[GGA-PBEsol] Zr3Ti2Si3 in P63/mcm: rigidity modulus = 96 GPa, Young's modulus = 235 GPa
[r²SCAN+rVV10] CsLiZnTe2 in I-4m2: rigidity modulus = 16 GPa, Young's modulus = 40 GPa
[r²SCAN] Ti3ON in C2/m: rigidity modulus = 96 GPa, Young's modulus = 249 GPa
[r²SCAN+rVV10] LiCuGa2Te4 in I-4: rigidity modulus = 21 GPa, Young's modulus = 53 GPa
[r²SCAN] Sc5TaC4 in C2/m: rigidity modulus = 99 GPa, Young's modulus = 238 GPa
[GGA-PBEsol] Sc2Rh6P in Fm-3m: rigidity modulus = 67 GPa, Young's modulus = 181 GPa
[r²SCAN] La4CoBr5 in C2/m: rigidity modulus = 11 GPa, Young's modulus = 27 GPa
[GGA-PBEsol] In5Bi3 in I4/mcm: rigidity modulus = 6 GPa, Young's modulus = 18 GPa
[GGA-PBEsol] Sc3GaO6 in Ia-3: rigidity modulus = 78 GPa, Young's modulus = 204 GPa
[r²SCAN] RbAuSn3 in I4mm: rigidity modulus = 18 GPa, Young's modulus = 48 GPa
[r²SCAN+rVV10] Y3SbTe2 in I4/mmm: rigidity modulus = 35 GPa, Young's modulus = 88 GPa
[r²SCAN] CrB-type SrSi: rigidity modulus = 34 GPa, Young's modulus = 82 GPa
[r²SCAN] Sc2Sb in P4/nmm: rigidity modulus = 47 GPa, Young's modulus = 117 GPa
[r²SCAN] ordered Mg0.2Cd0.8O in P3m1: rigidity modulus = 19 GPa, Young's modulus = 55 GPa
[r²SCAN+rVV10] Ba3Ta2S7 in I4/mmm: rigidity modulus = 41 GPa, Young's modulus = 104 GPa
[r²SCAN] CoAs2O6 in P-31m: rigidity modulus = 85 GPa, Young's modulus = 220 GPa
[r²SCAN] MnCo in Pm-3m: rigidity modulus = 119 GPa, Young's modulus = 300 GPa
[r²SCAN] Sr3Ga3SbSi2O14 in P321: rigidity modulus = 50 GPa, Young's modulus = 131 GPa
[r²SCAN] Ba12PtAu6 in R-3: rigidity modulus = 7 GPa, Young's modulus = 20 GPa
[r²SCAN] ZnTiN2 in I-42d: rigidity modulus = 63 GPa, Young's modulus = 169 GPa
[r²SCAN] Ta2NbC3 in P-3m1: rigidity modulus = 226 GPa, Young's modulus = 551 GPa
[r²SCAN+rVV10] BaCu3Se3 in Pm-3n: rigidity modulus = 7 GPa, Young's modulus = 21 GPa
[r²SCAN] Rb2HgSiSe4 in I-42m: rigidity modulus = 11 GPa, Young's modulus = 29 GPa
[r²SCAN+rVV10] In2SnTe in Cmcm: rigidity modulus = 15 GPa, Young's modulus = 40 GPa
[r²SCAN] Cu2TiS4 in Imma: rigidity modulus = 32 GPa, Young's modulus = 85 GPa
[r²SCAN] LaPd2Al3 in P6/mmm: rigidity modulus = 58 GPa, Young's modulus = 149 GPa
[r²SCAN+rVV10] Zr3Bi2Te in P6_3/mmc: rigidity modulus = 28 GPa, Young's modulus = 73 GPa
[r²SCAN+rVV10] KBiO2 in C2/c: rigidity modulus = 21 GPa, Young's modulus = 54 GPa
[r²SCAN+U] BiNiVO5 in P-1: rigidity modulus = 39 GPa, Young's modulus = 98 GPa
[r²SCAN] Sc4Al2O in I4/mmm: rigidity modulus = 38 GPa, Young's modulus = 99 GPa
[r²SCAN+rVV10] Ta3Al in Pm-3n: rigidity modulus = 41 GPa, Young's modulus = 114 GPa
[r²SCAN] AgCuZrTe3 in C2/m: rigidity modulus = 20 GPa, Young's modulus = 51 GPa